Er on Ge's site in diamond-cubic Ge (charge +1, Er relaxed off the site) was studied in r2SCAN (remark: rough, as its electronic state depends on the k-points; its structure depends on the supercell's size), where its off-centre shift of erbium relative to the lattice site equals 0.82 Å.